Simulation summary

With r2SCAN, we obtain for a neutral N vacancy (site 3 of 3) in InGa6N7 (R3) (28-atom cell) a theoretical widest band gap in the vicinity of the Fermi level of 2.111 eV and a theoretical HOMO-LUMO energy gap ΔE<sub>HL</sub> of 0.000 eV.
Calculations on a neutral N self-interstitial in ordered Hf<sub>1.5</sub>Ti<sub>0.5</sub>CN (C2/m, #12) (supercell size: 48 atoms, reference: pure elements) with r2SCAN yield a formation energy of 3.4 eV.
Calculations on TcCs<sub>2</sub>Br<sub>6</sub>(110) surface (Fm-3m, #225) (11.1 Å thick) with r2SCAN+SOC (remark: doubtful: the average over energy may be far from the value at the Fermi level itself, and can even change the other way) yield a mean density of states in a window of roughly ±0.2 eV centred on E<sub>F</sub> of 1.391 states/eV per atom.
With PBEsol+D3(BJ), we obtain for Lu on the Sr site in SrS<sub>3</sub> (Aea2, #41) (with 25% lutetium) (remark: doubtful: the moment doesn't fit the electron count, so bands are partly filled on this k-mesh) a total spin moment m<sub>s</sub> of the cell of 0.698 μB and a maximum site-projected spin moment of 0.204 μB.
Calculations on AgSr<sub>4</sub>(001) surface (I4/m, #87) (6.0 Å thick) with rev-vdW-DF2 (remark: doubtful: it includes the strain energy of another functional's geometry) yield a surface energy γ of 0.5 J/m2.
Calculations on GaAuBa(001) surface (P2<sub>1</sub>3, #198) (13.8 Å thick) with r2SCAN yield a work function Φ of 2.7 eV.
With rVV10, we obtain for Ga on the Al site in AlCu<sub>3</sub>Te<sub>4</sub> (P-43m, #215) (1/4 substitution) a mean density of states in a window of roughly ±0.4 eV centred on E<sub>F</sub> of 0.498 states/eV per atom.
Calculations on S substituting for C in Y3SnC (R-3m) (1 in 7) with r2SCAN yield an a-axis lattice constant of 6.960 angstrom, a c of 8.524 angstrom, a doped-site bond distance d<sub>avg</sub>, averaged over the 6 nearest neighbours of 2.598 angstrom and a change in average atomic volume of 2.168 %.
Calculations on ZnSe(010) surface (Pmmn, #59) (18.4 Å thick) with r2SCAN yield an ionization energy of 5.8 eV. When ZnSe (F-43m) is measured, the ionisation energy is 6.76 eV.
Calculations on RhLaPF (P4/nmm, #129) with PBEsol+DMFT yield a max. long-lived d moment (PM state) of 0.090 μB, a highest instantaneous on-site magnetic moment of the d electrons of 1.216 μB and a mass enhancement m*/m of 1.103.
With EV93, we obtain for Cr substituting for Mo in VMo2S4 (P-1) (1 in 8) (remark: doubtful: the cells may differ in a second way, such as a distortion that only some of them made, so their differences needn't come from the stated change) a mean density of states in a window of roughly ±0.4 eV centred on E<sub>F</sub> of 0.438 states/eV per atom and a maximum site-projected spin moment of 1.805 μB.
Calculations on Pb on the Nb site in anti-NiAs-type NbN (1/18 substitution) with PBEsol yield a mean density of states in a window of roughly ±0.4 eV centred on E<sub>F</sub> of 0.256 states/eV per atom.
With HSE06+D3, we obtain for a sheet of Sn3S5Se (P31m) (1 layer) a cleavage energy E<sub>cl</sub> of 0.2 J/m2.
Calculations on ordered CoNiGe<sub>0.5</sub>Si<sub>1.5</sub> (Fmm2, #42) with LDA (remark: doubtful: it includes the strain energy of another functional's geometry) yield a ΔE<sub>f</sub> of -0.4 eV atom⁻¹.
Calculations on a (100) film of BaAgSb (about 7 Å thick (on the ordered crystal's own axes), with Cu for the outermost Ag) with HSE06 (remark: doubtful: the cells may be in different spin or electronic states, so their differences needn't come from the stated change) yield a mean density of states in a window of roughly ±0.2 eV centred on E<sub>F</sub> of 0.357 states/eV per atom.
Calculations on SnZnYb (P6<sub>3</sub>mc, #186) with r2SCAN+SOC (remark: doubtful) yield a mean density of states in a window of roughly ±0.2 eV centred on E<sub>F</sub> of 4.015 states/eV per atom.
Calculations on Nb<sub>2</sub>TiC (Pmn2<sub>1</sub>, #31) with PET-MAD-S 1.6 (machine-learned potential) yield a polycrystalline transverse sound velocity of 3.282 km/s and a Debye characteristic temperature from elastic data of 444.8 K.
With r2SCAN+D3(BJ), we obtain for an atomically thin sheet of ordered Hf<sub>0.5</sub>Zr<sub>0.5</sub>SSe (Cm, #8) (2 monolayers) a hole conductivity effective mass (directional harmonic mean) of 0.235 m₀.
Calculations on Br on the B site in alpha-MoB<sub>2</sub> (1/16 substitution) with rMS-RPBEl yield a mean density of states in a window of roughly ±0.4 eV centred on E<sub>F</sub> of 0.402 states/eV per atom.
Calculations on the (10-10) surface of NiCuSb2 (P-3m1) (14.0 Å film) with PBEsol yield a surface energy γ of 0.8 J/m2.
Calculations on the (100) surface of BaNiO2 (Cmcm) (5.6 Å film) with r2SCAN yield an electron affinity χ of 1.6 eV.
With MS1, we obtain for Sn<sub>2</sub>ZnHf<sub>6</sub>(10-10) surface (P-62m, #189) (19.8 Å thick) a work function Φ of 4.0 eV.
Calculations on an atomically thin sheet of Sn<sub>2</sub>Se<sub>3</sub> (P-3m1, #164) (1-layer) with MS0 yield a mean density of states in a window of roughly ±0.2 eV centred on E<sub>F</sub> of 0.305 states/eV per atom.
With HSE06, we obtain for IrKS<sub>2</sub>(11-20) surface (P-3m1, #164) (7.3 Å thick) a surface energy γ of 0.9 J/m2.